DFT results

Formula  Symmetry  Case  Theory  Remark  Hole effective mass (harmonic mean over directions) [m₀]
Sc₂O₂Se  #139  at 15 GPa  GGA-PBE  -  0.460
GaBP₂  #115  -  r²SCAN  -  0.244
ordered Sr₀.₅Ca₀.₅TiO₃  #121  -  WC  doubtful  1.930
AgCdVO₄  #62  -3.6% uniaxial strain along [001], other dimensions held  PBE+U  -  1.877